Simulation summary

## trigonal C3Ge2Si4Sn (P3m1, no. 156), point defect V_Ge (q = 0) (3-fold site), 30-atom cell, chemical potentials of the pure elements
AM05 results
remark: doubtful: it includes the strain energy of another functional's geometry
formation energy: -0.65 eV

## rhombohedral Fe3Ni2 (R-3m, no. 166)
PBEsol results
formation energy: 0.07 eV per atom

## monoclinic Cd3Hg2Se2Te3 (Cm, no. 8), point defect V_Se (q = 0) (next to 1 Cd and 3 Hg), 30-atom cell, chemical potentials of the pure elements
PET-OMat-S (machine-learned potential) results
formation energy: 1.11 eV

## rhombohedral C4NbTi3 (R-3m, no. 166), point defect Cl_C (next to 6 Ti), 1-in-16 replacement
LDA results
density of states within about 0.4 eV of the Fermi level: 0.310 states/eV per atom

## rock-salt ZrN (Fm-3m), (001) surface, 6.8 Å film
PBEsol results
surface energy: 1.60 J/m²

## trigonal CdSb2Sn (P3m1, no. 156), (11-20) surface, slab thickness = 9.2 Å
PBEsol results
electron affinity: 4.33 eV

## cubic CIn4N3 (Pm-3m, no. 221)
PBEsol results
density of states within about 0.4 eV of the Fermi level: 0.312 states/eV per atom

## MoReS4 (Cm), sheet, 2 layers
optB88-vdW results
cleavage energy: 0.49 J/m²

## fergusonite YNbO4 (C2/c), neutral Y vacancy, 24-atom cell
r²SCAN+rVV10 results
net spin moment of the cell: 3 μB
largest spin moment on one atom: 0.552 μB

## monoclinic HfN6Ti3Zr2 (C2/m, no. 12), (100) surface, slab thickness = 14.0 Å
optB88-vdW results
remark: doubtful: it includes the strain energy of another functional's geometry
surface energy: 2.90 J/m²

## CuAu-ordered CuInSe2, point defect V_Se (q = 0), 32-atom cell, chemical potentials of the pure elements
MACE-MPA-0 (machine-learned potential) results
formation energy: 2.00 eV

## trigonal Al2GaSb3 (P3m1, no. 156), point defect V_Al (q = 0) (site 2 of 2), 24-atom cell, chemical potentials of the pure elements
PBE results
remark: doubtful
formation energy: 2.19 eV